DFT results

DFT-r2SCAN run on Ta2VW5 (space group I4/mmm) finished: formation energy = -0.07 eV per atom
r2SCAN+U run on cubic Mg₂CoO₄ (space group #227) finished: formation energy = -2.06 eV per atom
DFT-r2SCAN run on orthorhombic Sc₃HfGa₄ (space group #51) finished: formation energy = -0.55 eV per atom
r2SCAN+U run on trigonal TiTaMoO₆ (space group #163) finished: formation energy = -2.88 eV per atom
DFT-r2SCAN run on orthorhombic Zr₆NbZn (space group #69) finished: formation energy = 0.04 eV per atom
DFT-r2SCAN run on hexagonal Pd₂SnSb (space group #187) finished: formation energy = -0.47 eV per atom
DFT-r2SCAN run on rhombohedral SrPdPt₂ (space group #166) finished: formation energy = -0.74 eV per atom
r2SCAN+rVV10 run on monoclinic Cs₂Ho₂HfTe₆ (space group #12) finished: formation energy = -1.46 eV per atom
r2SCAN+rVV10 run on monoclinic NaPaCl₅ (space group #15) finished: formation energy = -2.18 eV per atom
r2SCAN+U run on triclinic CaZnV₂O₆ (space group #2) finished: formation energy = -2.50 eV per atom
DFT-r2SCAN run on tetragonal Hf₂Cu₂Sn (space group #127) finished: formation energy = -0.32 eV per atom
r2SCAN+rVV10 run on monoclinic Ba₂(CN₂)Br₂ (space group #12) finished: formation energy = -1.67 eV per atom